Calculated properties

When Li5Ti2Ni5O12 (space group C2, #5) is calculated with PBE+U, the largest atomic spin magnetic moment is 1.760 Bohr magnetons.
When ZrW2N3 (space group P-3m1) (on the lattice of ZrNb2N3) is calculated with WC, the near-Fermi-level density of states (DOS, window half-width ≈ 0.2 eV) is 0.465 states/eV per atom.
When WGeSi (space group I4mm, #107) ((001) in-plane biaxial strain of +0.75%) is calculated with SevenNet-l3i5 (machine-learned potential), the energy relative to the unstrained structure is 2.457 meV/atom and the avg. in-plane stress (+ = tension) is 3.558 GPa.
We ran PBE0@PBE on MgHgZnTe3 (space group C222, #21) and found that its calculated band-gap energy is 2.15 eV.
We ran DFT-PBE on InGa3P4 (space group R3m, #160) and found that its atomic volume is 22.2 Å^3/atom.
We ran MACE-MPA-0 (machine-learned potential) on Ta3Mo2C5 (space group Immm, #71) (remark: without LO-TO splitting) and found that its highest optical phonon frequency at Γ is 605 cm⁻¹.
We ran PET-MAD-S 1.6 (machine-learned potential) on Ge4SSeTe2 (space group Pmm2, #25) and found that its formation energy per atom is -0.07 eV atom⁻¹.
When TaNb2WC4 (space group Pmm2, #25) ((001) in-plane biaxial strain of +1.5%) is calculated with DFT-PBE, the calculated band-gap energy is 0.00 eV.
When Ru3IrO8 (space group C2/m, #12) ((001) in-plane biaxial strain of -0.75%) is calculated with GFN1-xTB (tight binding), the atomic volume is 10.7 Å^3/atom.
When LaAgPbSb (space group P4/nmm, #129) is calculated with PET-OMAD-S (machine-learned potential), the elastic constant C44 is 12.37 GPa, the isotropic Poisson ratio (VRH) is 0.362, the polycrystalline longitudinal sound velocity is 2.980 km s⁻¹, the transverse acoustic velocity v_T in polycrystalline form is 1.387 km s⁻¹ and the θ_D from the mean sound velocity is 157.0 K.
When Ga3AlP4 (space group R3m, #160) (under biaxial strain of +2.4% in the (0001) plane, other dimensions fixed) is calculated with revTPSS, the directionally averaged hole effective mass (harmonic mean) is 0.252 m0.
When Co3Pd5Ni2 (space group P3m1, #156) (under an applied pressure of 7.5 GPa) is calculated with SevenNet-0 (machine-learned potential), the atomic volume is 12.9 Å^3/atom.
When Sn3N4 (space group P31c, #159) is calculated with optB88-vdW, the m_e* is 0.12 m0.
We ran DFT-PBE on CaZn2Pb2 (space group P4/nmm, #129) (at the lattice parameters of CaZn2Ge2) and found that its calculated band-gap energy is 0.00 eV.
We ran DFT-PBE on PtNiC (space group Fdd2) and found that its lattice constant a is 8.510 Å, its cell parameter along the b axis is 10.32 Å and its c-axis lattice parameter is 6.242 Å.
We ran r2SCAN+rVV10 on MgLu2O4 (space group I4/mmm, #139) (remark: doubtful) and found that its directionally averaged hole effective mass (harmonic mean) is 1.357 m0.
When Mo2SSeTe2 (space group P3m1) is calculated with PBE+D3(BJ), the calculated band-gap energy is 0.20 eV.
When TlHg3 (space group Pm-3m, #221) is calculated with DFT (r2SCAN), the near-Fermi-level density of states (DOS, window half-width ≈ 0.2 eV) is 0.285 states/eV per atom.
We ran PBE+D4 on HgH2 (space group P42/mnm, #136) and found that its calculated lowest direct bandgap is 3.042 eV.
We ran PET-OMat-S (machine-learned potential) on TaW2MoC4 (space group Amm2, #38) and found that its bulk modulus K is 343 GPa.
When SrMn3Pt4O12 (space group Im-3, #204) is calculated with PBE+U, the formation energy per atom is -1.48 eV atom⁻¹.
When WMo2 (space group P-3m1, #164) (+3% uniaxial strain parallel to [0001]) is calculated with EAM (force field) (remark: without LO-TO splitting), the highest optical phonon frequency at Γ is 255 cm⁻¹.
We ran DFT-PBE on ScHf2Nb (space group Pmm2) (-2% biaxial strain in the (001) plane) and found that its atomic volume is 21.1 Å^3/atom.
When MgHg4Se2Te3 (space group I-4m2, #119) is calculated with PET-MAD-S 1.6 (machine-learned potential), the atomic volume is 32.4 Å^3/atom.